P212121 KAs(001) on P4/ncc Sr3SiO5(101) was studied in r2SCAN+rVV10 with HSE06 band edges, where its valence offset (film less substrate) equals 2.80 eV and its conduction offset (film less substrate) equals -1.46 eV. the cubic CaTe(100)/tetragonal BaAu2O4(112) heterojunction was studied in r2SCAN+rVV10 with HSE06 band edges, where its valence offset (film less substrate) equals 1.51 eV and its conduction offset (film less substrate) equals 0.528 eV. Within r2SCAN+rVV10 with HSE06 band edges, Fm-3m ZrC(100) on P21/m HfSe3(001) (remark: this method failed a lab check: a barrier's change between two metals on one substrate) is found to have an electron barrier of 0.465 eV and a hole barrier of 0.362 eV. Within r2SCAN+rVV10, the tetragonal BaO2(110)/monoclinic Ag2ZnSiO4(010) interface is found to have a work of separation of 0.932 J/m², a shortest distance across of 2.00 Å and an interface dipole of -1.86 eV. the Cu3Au-type NbIr3(100)/fcc Cu(100) interface, coincidence cell 2 was studied in r2SCAN+rVV10, where its work of separation equals 4.06 J/m², its shortest distance across equals 2.42 Å and its contact potential equals 0.487 eV. Within r2SCAN+rVV10, the interface between Cu3Au(111) and TeO2(100) is found to have a spacing of 2.06 Å. Within r2SCAN+rVV10, Pnma Pt2Ge3(100) on Fm-3m TaN(100) is found to have a work of separation of 2.09 J/m², a shortest distance across of 2.06 Å and a contact potential of 1.59 eV. Within r2SCAN+rVV10, Fm-3m Au(110) on Pmn21 Cu2HgSiS4(010) is found to have a shortest distance across of 2.44 Å and an interface dipole of 0.194 eV.